DFT results

- AlBN$_2$ (R3m, no. 160), under biaxial strain of +1% in the (0001) plane, other dimensions fixed: PBE (remark: without LO-TO splitting) highest Γ-point phonon frequency 999 cm^-1
- Ag$_2$MgSc (Fm$\bar{3}$m, no. 225): LDA (remark: doubtful: it includes the strain energy of another functional's geometry) formation enthalpy -0.30 eV/atom
- MoSe2, sheet: LAK EA 4.08 eV
- O$_8$TiV$_3$ (C2/m, no. 12), [100]–[010] shear strain: +0.75%: LDA electronic DOS in a window of about ±0.4 eV centered on the Fermi energy 0.566 states/eV per atom, spin polarisation in the vicinity of the Fermi level 56.51 %, largest local magnetic moment (spin contribution) 0.872 μ_B
- AlCo$_2$Rh (Immm, no. 71): PET-OMat-S (machine-learned potential) bulk modulus 184 GPa
- SrLi4CTe (R3m), at 6 GPa: PBE (remark: without LO-TO splitting) highest Γ-point phonon frequency 543 cm^-1
- ZrVSiGe (Pmm2), +1.2% biaxial strain in the (001) plane: MACE-MPA-0 (machine-learned potential) (remark: doubtful: it relaxed to a cell whose proportions differ from the given one's by over 8%) V/N 17.0 Å³/atom
- rhombohedral BiFeO3 (R3c), +1.5% biaxial strain in the (0001) plane: r²SCAN harmonic mean of the directional hole effective masses 1.438 m_0, largest local magnetic moment (spin contribution) 3.963 μ_B, E(ε) − E(0) 5.068 meV atom⁻¹, mean biaxial stress (tension positive) 4.566 GPa; vs measured: unstrained BiFeO3 (R3c): ordered moment = 3.8 μB (for Fe, approximate)
- Co$_2$Mn$_3$Ni$_7$ (P2/m, no. 10), (001) biaxial strain, ε = +0.8%: PBEsol largest Mn–ligand distance in the first coordination shell 2.509 Å, out-of-plane strain ε$_⊥$ for the (001) orientation -0.473 %
- BiFeMoP (P3m1, no. 156): PBEsol formation enthalpy -0.03 eV/atom
- ordered GaP$_{0.5}$As$_{0.5}$ (P3m1, no. 156): LDA density ρ 4.902 g cm⁻³, mean distance to the closest neighbouring atom 2.368 Å, lattice constant a 3.874 Å, c 19.18 Å, mean distance d$_{avg}$ of the 4 nearest atoms from the Ga site 2.381 Å
- Rb2Ni3S4 (Fmmm): PBEsol lowest zone-centre optic mode frequency (negative when imaginary) 67.86 cm^-1
- Fe$_2$Mn$_3$Ni$_3$ (P$\bar{4}$m2, no. 115), constrained to the Fe$_2$Pt$_3$Ni$_3$ lattice: LDA calculated band gap 0.00 eV
- AlGaInSb$_3$ (Imm2, no. 44), (100) biaxial strain, ε = -1%: r²SCAN calculated minimum direct band gap 0.628 eV
- CHfO$_6$Si (P1, no. 1), (100) biaxial strain, ε = +1%: PBE harmonic mean of the directional hole effective masses 2.646 m_0
- MoN$_7$Ti$_4$V$_2$ (R3m, no. 160), constrained to the ZrTi$_4$V$_2$N$_7$ lattice: r²SCAN calculated band gap 0.00 eV
- W7Co (Im-3m): PET-OMat-S (machine-learned potential) formation enthalpy 0.12 eV/atom
- Cd$_2$Mg (C2/m, no. 12), (001) biaxial strain, ε = +1%: PBE calculated band gap 0.00 eV
- AsNY$_2$ (P3m1, no. 156): PBEsol density ρ 4.613 g cm⁻³, mean distance to the closest neighbouring atom 2.381 Å, lattice constant a 4.022 Å, c 6.853 Å, d$_{avg}$ (Y site to first-shell neighbours) 2.355 Å
- FeIrNi (Imm2, no. 44): MACE-MPA-0 (machine-learned potential) (remark: not the ground state) formation enthalpy -0.02 eV/atom
- CaO$_6$PbZr$_2$ (Amm2, no. 38): HSE06@PBE calculated band gap 4.44 eV
- Mo$_3$P$_5$TaW (P3m1, no. 156): LDA electronic DOS in a window of about ±0.2 eV centered on the Fermi energy 0.390 states/eV per atom
- ordered ZnSe$_{0.5}$Te$_{0.5}$ (P3m1, no. 156): PBE+D3+U lowest zone-centre optic mode frequency (negative when imaginary) 41.29 cm^-1
- AsBrCaMg (Pmm2, no. 25): PBE (remark: doubtful) harmonic mean of the directional hole effective masses 1.839 m_0